Computed values

* HgSnBi$_{2}$ (space group Fm$\bar{3}$m, No. 225): HLE17 (remark: doubtful) density of electronic states g(E) within roughly 0.2 eV on either side of the Fermi level 0.672 states/eV per atom, mean carrier speed at the Fermi energy 7.850 10⁵ m/s
* La$_{2}$V$_{2}$C$_{3}$ (space group C2/m, No. 12), fixed La$_{2}$Cr$_{2}$C$_{3}$ cell: WC density of electronic states g(E) within roughly 0.2 eV on either side of the Fermi level 0.560 states/eV per atom
* La$_{4}$MgIn$_{3}$ (space group R$\bar{3}$m, No. 166): DFT (PBEsol) density of electronic states g(E) within roughly 0.2 eV on either side of the Fermi level 0.874 states/eV per atom, modulus of rigidity (Hill average) 20.74 GPa, Hill-averaged Young's modulus 54.48 GPa, elastic stiffness constant C$_{11}$ 91.09 GPa, elastic stiffness constant C$_{12}$ 34.13 GPa, elastic stiffness constant C$_{13}$ 21.14 GPa
* W$_{2}$RuPt (space group P4/mmm, No. 123): WC (remark: doubtful) density of electronic states g(E) within roughly 0.2 eV on either side of the Fermi level 0.488 states/eV per atom
* LuZr$_{4}$TiGe$_{4}$ (space group P4/m, No. 83): LDA (VWN) density of electronic states g(E) within roughly 0.2 eV on either side of the Fermi level 0.965 states/eV per atom
* La$_{4}$PTe$_{2}$Se (space group P2/m, No. 10), fixed La$_{4}$PTe$_{2}$S cell: DFT-LDA density of electronic states g(E) within roughly 0.2 eV on either side of the Fermi level 0.481 states/eV per atom
* IrGeTe$_{4}$ (space group P2/m, No. 10), fixed IrSnTe$_{4}$ cell: HSE06 hybrid DFT density of electronic states g(E) within roughly 0.2 eV on either side of the Fermi level 0.334 states/eV per atom
* YbCu$_{2}$ (space group Fd$\bar{3}$m, No. 227): r2SCAN meta-GGA (remark: doubtful: two programs disagree under PBEsol) density of electronic states g(E) within roughly 0.2 eV on either side of the Fermi level 0.671 states/eV per atom
* MgIr$_{2}$Ga$_{2}$ (space group P4/mbm, No. 127), 6 GPa: DFT (PBEsol) density of electronic states g(E) within roughly 0.2 eV on either side of the Fermi level 0.241 states/eV per atom
* Y$_{5}$As$_{4}$Te (space group Immm, No. 71), fixed Sc$_{5}$As$_{4}$Te cell: vdW-DF density of electronic states g(E) within roughly 0.2 eV on either side of the Fermi level 0.161 states/eV per atom
* Ni5Ag4 (space group I4/mmm), on the lattice of Pd5Ag4: OFR2 density of electronic states g(E) within roughly 0.2 eV on either side of the Fermi level 1.095 states/eV per atom, spin polarization near the Fermi level -64.98 %, maximum spin magnetic moment on a single atom 0.646 Bohr magnetons
* Sn$_{5}$Pb$_{3}$Si$_{2}$ (space group Imm2, No. 44), (010) in-plane biaxial strain of -4.5%: DFT (PBEsol) density of electronic states g(E) within roughly 0.2 eV on either side of the Fermi level 0.231 states/eV per atom, average in-plane stress (tensile positive) -2.532 GPa
* ordered PtSi$_{0.25}$Ge$_{0.75}$ (space group Pm, No. 6), (100) in-plane biaxial strain of -1%: DFT (PBEsol) density of electronic states g(E) within roughly 0.2 eV on either side of the Fermi level 0.237 states/eV per atom, strain energy 2.334 meV/atom, average in-plane stress (tensile positive) -2.280 GPa
* D022 Pd$_{3}$In, -3% (001) biaxial strain, out-of-plane dimension fixed: MS2 density of electronic states g(E) within roughly 0.2 eV on either side of the Fermi level 0.482 states/eV per atom, mean carrier speed at the Fermi energy 5.588 10⁵ m/s
* HfAlGe (space group Cmcm, No. 63): vdW-DF-cx density of electronic states g(E) within roughly 0.2 eV on either side of the Fermi level 0.427 states/eV per atom
* NbS (space group P-6m2), -2% biaxial strain in the (10-10) plane: HSEsol density of electronic states g(E) within roughly 0.2 eV on either side of the Fermi level 0.464 states/eV per atom, mean carrier speed at the Fermi energy 7.207 10⁵ m/s, strain energy 15.53 meV/atom, average in-plane stress (tensile positive) -8.710 GPa
* Ge$_{3}$S$_{2}$Se$_{2}$Te$_{2}$ (space group P3m1, No. 156): HSE06+D3(BJ) density of electronic states g(E) within roughly 0.2 eV on either side of the Fermi level 0.377 states/eV per atom
* CoPtAuAgSn$_{4}$ (space group Cm, No. 8): optB88-vdW density of electronic states g(E) within roughly 0.2 eV on either side of the Fermi level 0.546 states/eV per atom
* UAsTe (space group P4/nmm, No. 129), (001) in-plane biaxial strain of +1.5%: DFT-LDA density of electronic states g(E) within roughly 0.2 eV on either side of the Fermi level 2.894 states/eV per atom, spin polarization near the Fermi level 86.48 %, maximum spin magnetic moment on a single atom 1.961 Bohr magnetons; vs lab value: unstrained UAsTe (UGeTe type, I4/mmm): ordered moment = 1.6 μB (for U)
* NdPt$_{2}$SiGe (space group I4mm, No. 107): r2SCAN meta-GGA (remark: doubtful: the cell isn't fully relaxed) density of electronic states g(E) within roughly 0.2 eV on either side of the Fermi level 1.520 states/eV per atom, spin polarization near the Fermi level 58.29 %, maximum spin magnetic moment on a single atom 3.007 Bohr magnetons
* UIrGa$_{5}$ (space group P4/mmm, No. 123), +1.5% axial strain along [100] at fixed cross-section: DFT-LDA density of electronic states g(E) within roughly 0.2 eV on either side of the Fermi level 0.641 states/eV per atom
* Co$_{5}$Pd$_{3}$ (space group R3m, No. 160), ferromagnetic order: DFT (PBEsol) density of electronic states g(E) within roughly 0.2 eV on either side of the Fermi level 1.079 states/eV per atom, spin polarization near the Fermi level -68.06 %, maximum spin magnetic moment on a single atom 1.919 Bohr magnetons
* CoPb (space group C2/m, No. 12), fixed CoSn cell: HSE06 hybrid DFT density of electronic states g(E) within roughly 0.2 eV on either side of the Fermi level 0.387 states/eV per atom
* TlInS (space group C2/m): DFT-LDA density of electronic states g(E) within roughly 0.2 eV on either side of the Fermi level 0.154 states/eV per atom